Computed values

[r²SCAN with HSE06 band edges] Si2(CN2)N2 (space group Aea2), Al-for-Si substitution (Al_Si), atomic chemical potentials pinned by the products of host decomposition (remark: further charges may be stable): ΔHf (EF = E_VBM + Eg/2) = -0.13 eV
[r²SCAN with HSE06 band edges] La2Zr2O7 (space group C2/m), La on Zr's site, in the growth that favours it most: ΔHf (EF = E_VBM + Eg/2) = 0.68 eV